With r²SCAN, we obtain for PaPt3 [Pm-3m] a maximum local moment m_max of 0.71 μB, a magnetization of 0.16 T, an unsigned degree of spin polarisation at EF of 97 % and an energetic preference for ferromagnetism over the lowest-lying alternative ordering of 43 meV per magnetic atom. With r²SCAN, we obtain for Cr11FeSi24 [C222] a maximum local moment m_max of 1.60 μB, a magnetization of 0.00 T and an energetic preference for ferromagnetism over the lowest-lying alternative ordering of -13 meV per magnetic atom. With HSE06, we obtain for copper(II) niobate [C2/c] a maximum local moment m_max of 0.77 μB, a magnetization of 0.00 T and an energetic preference for ferromagnetism over the lowest-lying alternative ordering of -3 meV per magnetic atom. Calculations on AgTa4S8 [P63mc] with r²SCAN (remark: the magnetic order is undecided) yield a maximum local moment m_max of 0.18 μB, a magnetization of 0.00 T, an unsigned degree of spin polarisation at EF of 0.00 % and an energetic preference for ferromagnetism over the lowest-lying alternative ordering of -5 meV per magnetic atom. With r²SCAN, we obtain for MnFeSi [Pnma] a maximum local moment m_max of 3.14 μB, a magnetization of 1.60 T, an unsigned degree of spin polarisation at EF of 42 % and an energetic preference for ferromagnetism over the lowest-lying alternative ordering of 129 meV per magnetic atom. Calculations on GdTi4C2O4 [P2/m] with r²SCAN (remark: the magnetic order is undecided) yield a maximum local moment m_max of 6.84 μB, a magnetization of 0.64 T, an unsigned degree of spin polarisation at EF of 1 % and an energetic preference for ferromagnetism over the lowest-lying alternative ordering of 0.0 meV per magnetic atom. Calculations on Mn6Ge [C2/m] with r²SCAN yield a maximum local moment m_max of 3.56 μB, a magnetization of 0.00 T and an unsigned degree of spin polarisation at EF of 0.00 %. Calculations on CrHfNb10Te16 [Pm] with r²SCAN yield a maximum local moment m_max of 3.15 μB, a magnetization of 0.00 T, an unsigned degree of spin polarisation at EF of 0.00 % and an energetic preference for ferromagnetism over the lowest-lying alternative ordering of -9 meV per magnetic atom. Calculations on MgSc8In22TcS48 [P1] with r²SCAN (remark: the magnetic order is undecided) yield a maximum local moment m_max of 1.93 μB, a magnetization of 0.02 T and an energetic preference for ferromagnetism over the lowest-lying alternative ordering of 0.0 meV per magnetic atom. Calculations on NaY3Sc4Si3Te [P4/nmm] with r²SCAN (remark: the magnetic order is undecided) yield a maximum local moment m_max of 0.36 μB, a magnetization of 0.13 T, an unsigned degree of spin polarisation at EF of 43 % and an energetic preference for ferromagnetism over the lowest-lying alternative ordering of 0.0 meV per magnetic atom. Calculations on Eu2Si [Pnma] with r²SCAN yield a maximum local moment m_max of 6.86 μB, a magnetization of 1.88 T, an unsigned degree of spin polarisation at EF of 100 % and an energetic preference for ferromagnetism over the lowest-lying alternative ordering of 21 meV per magnetic atom. With r²SCAN, we obtain for NiPt5 [Cmmm] a maximum local moment m_max of 1.23 μB, a magnetization of 0.29 T, an unsigned degree of spin polarisation at EF of 14 % and an energetic preference for ferromagnetism over the lowest-lying alternative ordering of 6 meV per magnetic atom. With r²SCAN, we obtain for HfNi14Al [P4/mmm] a maximum local moment m_max of 0.92 μB, a magnetization of 0.44 T, an unsigned degree of spin polarisation at EF of 71 % and an energetic preference for ferromagnetism over the lowest-lying alternative ordering of 55 meV per magnetic atom. Calculations on BiNi2GaO6 [R3] with HSE06 yield a maximum local moment m_max of 1.72 μB, a magnetization of 0.00 T and an energetic preference for ferromagnetism over the lowest-lying alternative ordering of -2 meV per magnetic atom. Calculations on Ge11TcTe8Se4 [P3m1] with r2SCAN+rVV10 yield a maximum local moment m_max of 0.73 μB and a magnetization of 0.02 T. Calculations on Pd3Cu [P-3m1] with r²SCAN (remark: the magnetic order is undecided) yield a maximum local moment m_max of 0.19 μB, a magnetization of 0.09 T, an unsigned degree of spin polarisation at EF of 8 % and an energetic preference for ferromagnetism over the lowest-lying alternative ordering of 1 meV per magnetic atom.